- PdNi7Se8 (space group P-3m1, No. 164): DFT (r2SCAN) heat of formation -0.26 eV per atom
- AuPtFe2 (110) surface (space group P4/mmm, No. 123), film thickness 7.6 Å: DFT (r2SCAN) (remark: doubtful: it includes the strain energy of another functional's geometry) surface energy per unit area 1.78 J/m^2
- TiMnAl2 (space group P4/mmm), Re substituting for Mn, 1 in 8: DFT (r2SCAN) density of electronic states g(E) within roughly 0.4 eV on either side of the Fermi level 0.635 states/eV per atom, spin polarization around the Fermi energy -22.80 %, total spin moment m_s of the cell 23.48 μB, maximum spin magnetic moment on a single atom 3.277 μB
- Al6Ga2Fe (10-10) surface (space group P-62m, No. 189), film thickness 18.2 Å: DFT (PBEsol) E_vac − E_F 4.33 eV
- Fe3CrV4 (space group P4/mmm, No. 123), neutral chromium vacancy (Vac_{Cr}), 32-atom cell, μ_i = μ_i(pure element): DFT (PBEsol) formation enthalpy 2.34 eV
- Al2Cu2PtRhTi2 (space group P-4m2, No. 115), substitutional gallium on the platinum site (GaPt), site fraction 1/4: PET-OMat-S (machine-learned potential) substitutional energy 1.76 eV
- CoMnGe (space group P63/mmc, No. 194), substitutional bismuth on the cobalt site (BiCo), site fraction 1/12: DFT (PBEsol) lattice parameter along the a axis 4.037 Å, unit cell dimension c 5.340 Å, mean distance between the dopant and its 11 nearest neighbours 2.781 Å, volume change per atom 7.186 %
- RuIn2BiO8 (space group Cmmm), neutral In vacancy, 24-atom cell: hybrid DFT (HSE06) density of electronic states g(E) within roughly 0.4 eV on either side of the Fermi level 0.045 states/eV per atom, spin polarization around the Fermi energy -27.94 %, total spin moment m_s of the cell 1 μB, maximum spin magnetic moment on a single atom 0.639 μB
- IrKCs2F6 (space group Fm-3m, No. 225): DFT (PBEsol) theoretical largest gap near E_F 2.409 eV, theoretical E_LUMO − E_HOMO 2.409 eV
- PtSn3S6Se2 (space group P3m1, No. 156), substitutional phosphorus on the selenium site (PSe) (next to 3 Pt), site fraction 1/6: r2SCAN+D3(BJ) total spin moment m_s of the cell 1 μB, maximum spin magnetic moment on a single atom 0.267 μB
- AcLi2BS4 (100) surface (space group I-42m, No. 121), film thickness 6.3 Å: MS0 theoretical band gap 2.51 eV
- NiMg2O3 (11-20) surface (space group P-3m1, No. 164), film thickness 8.9 Å: DFT (r2SCAN) total magnetic moment per atom 0.33 μB per atom
- Ag2CdSiSSe3 (space group Cm), (010) surface, 12.2 Å film: hybrid DFT (HSE06) VBM depth below vacuum 6.26 eV
- LiK7O4 (space group P-43m, No. 215): MACE-MPA-0 (machine-learned potential) volume per atom 21.4 Å³ per atom
- LiLa2FeO6 (space group R-3), Se substituting for Fe, 1 in 4: DFT (r2SCAN) (remark: not the ground state) lattice parameter along the a axis 5.449 Å, unit cell dimension c 13.13 Å, mean distance between the dopant and its 6 nearest neighbours 1.792 Å, volume change per atom 0.368 %
- AuO (space group C2/c, No. 15): DFT (r2SCAN) lattice parameter along the a axis 13.05 Å, lattice parameter b 3.822 Å, unit cell dimension c 5.617 Å, mass per unit volume 11.03 g/cm^3, nearest-neighbor distance averaged over all atoms 2.022 Å, average nearest-neighbor distance around Au (CN = 2) 2.023 Å